Simulation summary

Task: estimate the r2SCAN+rVV10 result for Im-3m Na(100) on I4/mcm Ta2B(211).
Answer: work of separation 1.31 J/m^2, shortest interatomic distance across the interface 2.46 Å and contact potential difference -1.91 eV

Q: What does r2SCAN+rVV10 give for Im-3m W(100) deposited on Fm-3m NbN(100)?
A: The work of separation is 6.63 J/m^2, the shortest interatomic distance across the interface is 2.11 Å and the contact potential difference is 0.943 eV.